formula; system; theory; remark; result
V_O–S complex near the a-Al2O3/a-In3GaZn2O8 interface; 0.4 Å from interface 1 on the amorphous Al2O3 side; r²SCAN; "one site in one model; a lower structure may be missing; the passivant doesn't stay bonded at the defect; its depth differs with its charge; not checked against measurements"; "passivation reaction energy (negative if exothermic) exchanging atoms with orthorhombic S8, Fermi level at mid-gap of amorphous In3GaZn2O8 1.60 eV; passivation reaction energy (negative if exothermic) from H2S, releasing H2, Fermi level at mid-gap of amorphous In3GaZn2O8 1.88 eV"
V_O–S complex near the a-HfO2/a-InGaZnO4 interface; 5.7 Å from interface 1 on the amorphous HfO2 side; HISS; "one site in one model; a lower structure may be missing; the passivant doesn't stay bonded at the defect; includes a wider rearrangement of the stack; an unsure charge correction; not checked against measurements"; "passivation reaction energy (negative if exothermic) exchanging atoms with orthorhombic S8, Fermi level at mid-gap of amorphous InGaZnO4 -7.20 eV; passivation reaction energy (negative if exothermic) from H2S, releasing H2, Fermi level at mid-gap of amorphous InGaZnO4 -6.71 eV"
V_O–S complex near the a-HfO2/a-InGa3Zn2O8 interface; 0.2 Å from interface 1 on the amorphous HfO2 side; HISS; "one site in one model; includes a wider rearrangement of the stack; a lower structure may be missing; the passivant doesn't stay bonded at the defect; an unsure charge correction; not checked against measurements"; "passivation reaction energy (negative if exothermic) exchanging atoms with orthorhombic S8, Fermi level at mid-gap of amorphous InGa3Zn2O8 -4.61 eV; passivation reaction energy (negative if exothermic) from H2S, releasing H2, Fermi level at mid-gap of amorphous InGa3Zn2O8 -4.11 eV"
N_2O≡Si• dangling bond with added S, near the Si4O5N2/Si(001) interface; 1.9 Å from interface 1 on the amorphous Si4O5N2 side; HISS; "one site in one model; the site was built around H, so may be tight; a lower structure may be missing; not checked against measurements"; "passivation reaction energy (negative if exothermic) exchanging atoms with orthorhombic S8 (Fermi level at mid-gap of Si) -0.12 eV; passivation reaction energy (negative if exothermic) from H2S, releasing H2, Fermi level at mid-gap of Si 0.37 eV"
As dangling bond backed by one each of As, Ga and In, with an S atom added, near the interface of Al2O3 on As-terminated In0.5Ga0.5As(001); in the In0.5Ga0.5As, 0.9 Å away from interface 1 with Al2O3, top (001) face, arsenic termination; r²SCAN; "one site in one model; the site was built around H, so may be tight; a lower structure may be missing; the passivant also bonds to other atoms; not checked against measurements"; "passivation reaction energy (negative if exothermic) exchanging atoms with orthorhombic S8 (Fermi level at mid-gap of In0.5Ga0.5As) -0.99 eV; passivation reaction energy (negative if exothermic) from H2S, releasing H2 (Fermi level at mid-gap of In0.5Ga0.5As) -0.71 eV"